Calculated properties

ScInN2 (R-3m) by PBE (remark: without LO-TO splitting) => top zone-centre optical mode 564 1/cm
K$_{2}$PtSSe (Pmmm), -0.8% biaxial strain parallel to (001) by PET-OMat-S (machine-learned potential) (remark: without LO-TO splitting) => top zone-centre optical mode 326 1/cm
MoN$_{2}$Ti (P6$_{3}$/mmc), -3% biaxial strain parallel to (0001) by PBE (remark: without LO-TO splitting) => top zone-centre optical mode 623 1/cm
rock-salt PY (Fm$\bar{3}$m) by PBE (remark: without LO-TO splitting) => top zone-centre optical mode 239 1/cm
Co$_{3}$GePtSi$_{3}$ (Pm) by MACE-MPA-0 (machine-learned potential) (remark: without LO-TO splitting) => top zone-centre optical mode 389 1/cm
YNi4Al8 (I4/mmm) by PET-OMat-S (machine-learned potential) (remark: without LO-TO splitting) => top zone-centre optical mode 396 1/cm
ordered Cd$_{0.5}$Zn$_{0.5}$Se (P3m1), at p = 2 GPa by Stillinger-Weber (force field) (remark: without LO-TO splitting) => top zone-centre optical mode 328 1/cm
Cu$_{4}$O$_{8}$SiSn (F$\bar{4}$3m) by SevenNet-l3i5 (machine-learned potential) (remark: without LO-TO splitting) => top zone-centre optical mode 701 1/cm
ordered In$_{0.6}$Ga$_{0.4}$P (R3m) by PET-OMat-S (machine-learned potential) (remark: without LO-TO splitting) => top zone-centre optical mode 353 1/cm
CrS$_{2}$, freestanding sheet by PET-OMat-S (machine-learned potential) (remark: without LO-TO splitting) => top zone-centre optical mode 504 1/cm
Ge$_{2}$LuO$_{6}$Ta (Fm$\bar{3}$m) by PBEsol (remark: without LO-TO splitting) => top zone-centre optical mode 913 1/cm
NaAlSi (P4/nmm), +1% biaxial strain in the (110) plane by PBE (remark: without LO-TO splitting) => top zone-centre optical mode 391 1/cm